- TiN(111) terminated by a full O overlayer where the next N plane would sit, with one H per three O, reaction O-H* + Ru(cymene)(chd) → O-Ru(cymene)(chd·H)* (Ru(cymene)(chd) = (1,3-cyclohexadiene)(p-cymene)ruthenium), cell footprint 0.93 nm²: r²SCAN+rVV10 length of the new H-C bond in the product 1.09 Å, length of the new Ru-O bond in the product 2.34 Å